| Formula | System | Theory | Remark | Result |
|---|---|---|---|---|
| single gas-phase pair of neutral Ga and Sb atoms | most stable electronic state found, E = 0 for the dissociated atoms | scalar-relativistic Hartree-Fock | not checked against measurements | interaction energy ΔE$_{int}$ at 0.7 Å 757.0 eV; interaction energy ΔE$_{int}$ at 0.8 Å 467.1 eV; interaction energy ΔE$_{int}$ at 0.9 Å 285.8 eV; interaction energy ΔE$_{int}$ at 1 Å 175.4 eV; interaction energy ΔE$_{int}$ at 1.1 Å 109.6 eV; interaction energy ΔE$_{int}$ at 1.2 Å 70.21 eV |
| single gas-phase pair of neutral O and Tc atoms | most stable electronic state found, E = 0 for the dissociated atoms | scalar-relativistic r2SCAN | not checked against measurements | interaction energy ΔE$_{int}$ at 0.45 Å 938.0 eV; interaction energy ΔE$_{int}$ at 0.5 Å 696.2 eV; interaction energy ΔE$_{int}$ at 0.6 Å 385.4 eV; interaction energy ΔE$_{int}$ at 0.7 Å 208.9 eV |
| single gas-phase pair of neutral B and Ti atoms | most stable electronic state found, E = 0 for the dissociated atoms | scalar-relativistic LDA | not checked against measurements | interaction energy ΔE$_{int}$ at 0.35 Å 719.3 eV; interaction energy ΔE$_{int}$ at 0.4 Å 514.5 eV; interaction energy ΔE$_{int}$ at 0.45 Å 380.7 eV; interaction energy ΔE$_{int}$ at 0.5 Å 288.5 eV; interaction energy ΔE$_{int}$ at 0.6 Å 168.7 eV; interaction energy ΔE$_{int}$ at 0.7 Å 96.11 eV |
| an isolated pair of neutral Sr and Xe atoms | lowest electronic state found, relative to the separate atoms | scalar-relativistic PBE0 | not checked against measurements | interaction energy ΔE$_{int}$ at 2.4 Å 3.295 eV; interaction energy ΔE$_{int}$ at 2.6 Å 1.853 eV; interaction energy ΔE$_{int}$ at 2.8 Å 1.083 eV; interaction energy ΔE$_{int}$ at 3 Å 0.663 eV; interaction energy ΔE$_{int}$ at 3.25 Å 0.378 eV; interaction energy ΔE$_{int}$ at 3.5 Å 0.221 eV |